First-principles data

Formula	Symmetry	System	Method	Remark	on-site force constant of Zn along the softest direction [eV/Å²]	Zn self-force constant in the principal direction of intermediate stiffness [eV/Å²]	on-site spring constant k_max of zinc in the direction of greatest stiffness [eV/Å²]
alpha-Ga2O3	R-3c	Zn on Ga's site, charge +1, 2 unpaired electrons	DFT (r2SCAN)	sensitive to a small gap between the defect's levels	11.4	14.6	14.6